intermetallic MnCo₂Zn (#44) / r2SCAN / states at the Fermi level 0.41 per eV per atom
Zr4AlC3 (P63/mmc) / r2SCAN / interband ε2 (0.5 eV) 37 / interband ε2 (0.75 eV) 27 / interband ε2 (1 eV) 23 / interband ε2 (1.25 eV) 21 / interband ε2 (1.5 eV) 19 / interband ε2 (2 eV) 19
Tl₄OF₂ (#121) / r²SCAN+rVV10 / hole mass (in the ab plane) 0.72 m_e / hole mass (along c) 43 m_e
intermetallic PrGa₂Al₂ (#139) / r2SCAN / mean Bader basin volume (Pr) 22.0 Å³ / mean Bader basin volume (Ga) 26.3 Å³ / mean Bader basin volume (Al) 12.3 Å³
intermetallic Mg₂ZnGa (#38) / r2SCAN / field gradient Vzz (Zn) 5.17 ×10²¹ V/m² / field gradient's asymmetry (Zn) 0.10 / quadrupole coupling size (Zn) 15.3 MHz / highest NQR line (Zn) 4.57 MHz / field gradient Vzz (Ga) 7.95 ×10²¹ V/m² / field gradient's asymmetry (Ga) 0.26
La₅N₄F (#71) / r2SCAN / field gradient Vzz (F) 0.86 ×10²¹ V/m² / field gradient's asymmetry (F) 0.38
Y₃Rh₂Ge₄ (yttrium rhodium germanide) (#12) / r2SCAN / resistivity times mean free path along worst axis 37.8 ×10⁻¹⁶ Ω m²
HgZnSe₂ (mercury zinc selenide) (#160) / r²SCAN+rVV10 / field gradient Vzz (Zn) -0.57 ×10²¹ V/m² / field gradient's asymmetry (Zn) 0.00 / quadrupole coupling size (Zn) 1.67 MHz / highest NQR line (Zn) 0.502 MHz
C₃₂H₃₀N₂O₈ (#1) / r²SCAN+rVV10 / mean Bader charge (C) 0.21 e / mean Bader charge (H) 0.08 e / mean Bader charge (O) -1.02 e / mean Bader charge (N) -0.49 e
GaCa₂SbO₆ (#14) / r2SCAN / formation energy -2.5 eV/atom
C₁₄H₁₄AgN₅O₂ (#13) / r²SCAN+rVV10 / mean Bader charge (Ag) 0.61 e / mean Bader charge (C) 0.23 e / mean Bader charge (O) -0.64 e / mean Bader charge (N) -0.75 e / mean Bader charge (H) 0.08 e
intermetallic Ag₂InAl (#123) / r2SCAN / formation energy 0.0 eV/atom
CrPd6Zn (P4/mmm) / r2SCAN / formation energy -0.2 eV/atom
MgRh3B (Amm2) / r2SCAN / width of hyperbolic range 0.00 eV / mean interband ε2 from 800 to 2500 nm 38
intermetallic V₃Mo₃Al₂ (#155) / r2SCAN (remark: metallic, and in good metals electrons carry most of the heat) / bulk over shear modulus 2.15 / longitudinal sound speed 6.77 km/s / transverse sound speed 3.63 km/s / mean sound speed 4.05 km/s / Debye temperature 496 K / minimum lattice thermal conductivity 1.3 W/(m K)
NbCo₄B₂ (niobium cobalt boride) (#65) / r2SCAN / volume 10 Å³/atom